Calculated properties

TmAgSi (P-62m), (0001) slab, Tm$_3$Si-terminated, with Ag$_3$Si$_2$ beneath
functional: r²SCAN
work function Φ: 3.84 eV

La$_2$Pt$_3$Al$_4$Si$_2$ (Cmmm), (010) slab, Pt-terminated, with 2 Al, Pt and 2 Al beneath
functional: r²SCAN
work function Φ: 4.37 eV

Bi$_3$SeS$_3$ (P2$_1$/m), (001) slab, Bi-terminated, with 2 S beneath
functional: r²SCAN+rVV10
work function Φ: 4.33 eV

NiAs-type NiTe, (0001) slab, terminated by a half layer of Te, with Ni beneath
functional: r²SCAN
work function Φ: 4.83 eV